First-principles data

With ωB97M-V//r2SCAN+rVV10, we obtain for the reaction Ru(acac)2(CO)2 → Ru(acac)2(CO)* + CO (Ru(acac)2(CO)2 = bis(acetylacetonato)dicarbonylruthenium) at a full inhibitor layer of acetic acid (bound by AcOH + OH* → C2H3O2* + H2O; 3.4 per nm²), less one molecule per cell, on a-SiO$_2$ with a surface OH coverage of 4.1 per nm² (1.45 nm² cell) (remark: not checked against measurements; one patch of a glass that a learned potential made; the slab has a lower form) a transition-state level, with the zero of energy at the separated reactants of 0.67 eV, an energy barrier with respect to the adsorbed state of 1.74 eV, an inhibitor-induced shift in transition-state energy (inhibited minus uninhibited surface, each at its best site) of 0.31 eV, an energy change of reaction from isolated reactants to adsorbed products of 0.06 eV and a ΔE$_{rxn}$ (separated reactants → separated products) of 0.33 eV.